Computed values

When monoclinic Si$_{2}$GeO$_{6}$ (C2, monoclinic) is calculated with SevenNet-0 (machine-learned potential), the enthalpy of mixing ΔH$_{mix}$ from the P3221 end members SiO$_{2}$ and GeO$_{2}$ is 12.70 meV atom⁻¹.